{"formula": "(010) 180° domain wall in orthorhombic Pca21 ZrO₂", "case": "with the tetragonal pattern reversed and the polar layers in register, which is locally Pbca, strained across the polar axis by -3% along a and 0% along b", "xc": "r2SCAN+rVV10", "mean Zr bond length inside a domain [angstrom]": 2.146, "d_mean(Zr) at the domain wall [angstrom]": 2.144, "mean Zr bond length at the transition state for domain-wall motion [angstrom]": 2.179}